[rev-vdW-DF2] CO2 adsorbate on Ir(111): intramolecular O–C bond length of the adsorbed species = 1.17 angstrom